Calculated properties

[r2SCAN+rVV10 with HSE06 band edges] monolayer HfSe2/W(110) interface (remark: this method failed a lab check: a barrier's change between two contacts, against spectra): Schottky barrier Φn = 0.25 eV, Schottky barrier Φp = 0.886 eV
[r2SCAN+rVV10 with HSE06 band edges] cubic LaNi2(111) on a trigonal TiS2(0001) substrate (remark: this method failed a lab check: a barrier's change between two metals on one substrate): Schottky barrier Φn = 0.23 eV, Schottky barrier Φp = 0.38 eV
[r2SCAN with HSE06 band edges] TiNi2Ga/3C-SiC(001) (remark: this method failed its lab check): Schottky barrier Φn = 0.82 eV, Schottky barrier Φp = 1.40 eV
[r2SCAN+rVV10 with HSE06 band edges] hexagonal Nb3Se4(10-10) on a tetragonal SnO2(110) substrate (remark: this method failed a lab check: a barrier's change between two metals on one substrate): Schottky barrier Φn = -0.27 eV, Schottky barrier Φp = 3.13 eV
[r2SCAN+rVV10 with HSE06 band edges] corundum-type Ga2O3(0001)/Au(001) interface: Schottky barrier Φn = 2.27 eV [experiment: Au on Ga2O3: Schottky barrier for electrons = 1.38 eV (film, XPS)]
[r2SCAN with HSE06 band edges] TiSi2/Si(001), with O segregated at the interface (remark: this method failed its lab check): Schottky barrier Φn = 0.43 eV, Schottky barrier Φp = 0.69 eV
[r2SCAN+rVV10 with HSE06 band edges] MgAl2O4(001)/In(101) interface: Schottky barrier Φn = 2.89 eV
[r2SCAN with HSE06 band edges] Y5Si3/Si(111), with Cl segregated at the interface (remark: this method failed its lab check): Schottky barrier Φn = 0.28 eV, Schottky barrier Φp = 0.84 eV
[r2SCAN with HSE06 band edges] ScPd3 on ZnSe(001) (remark: this method failed its lab check): Schottky barrier Φn = 0.69 eV, Schottky barrier Φp = 1.60 eV
[r2SCAN+rVV10 with HSE06 band edges] hexagonal NiSb(0001) on a cubic RuGe(100) substrate (remark: this method failed a lab check: a barrier's change between two metals on one substrate): Schottky barrier Φn = 0.34 eV, Schottky barrier Φp = 0.21 eV
[HSE06] Se substituting for Si at the ScSi(010)/Si(001) interface, areal density 1.69 × 10¹⁴ cm⁻² (remark: the Fermi level reaches a band edge; a lone dopant may differ; an idealized interface; the same calculation in r2SCAN failed its lab check): Schottky barrier height for electrons = 0.07 eV, ΦBp = 1.08 eV
[r2SCAN with HSE06 band edges] Sc5Si3/Si(110), with O segregated at the interface (remark: this method failed its lab check): Schottky barrier Φn = 0.21 eV, Schottky barrier Φp = 0.91 eV
[r2SCAN+rVV10 with HSE06 band edges] CaWO4(001)/Cu(111) interface: Schottky barrier Φn = 1.26 eV
[r2SCAN+rVV10 with HSE06 band edges] orthorhombic LaRh(010) on a rock-salt NaH(100) substrate (remark: this method failed a lab check: a barrier's change between two metals on one substrate): Schottky barrier Φn = 1.65 eV, Schottky barrier Φp = 3.25 eV
[r2SCAN+rVV10 with HSE06 band edges] antiperovskite Ti3AlN(111) on a hexagonal perovskite Ba5Ta4O15(0001) substrate (remark: this method failed a lab check: a barrier's change between two metals on one substrate): Schottky barrier Φn = 0.40 eV, Schottky barrier Φp = 3.95 eV
[r2SCAN+rVV10 with HSE06 band edges] CsCl-type NdHg(100) on a tetragonal CaO2(001) substrate (remark: this method failed a lab check: a barrier's change between two metals on one substrate; 4f levels left out): Schottky barrier Φn = 1.21 eV, Schottky barrier Φp = 3.90 eV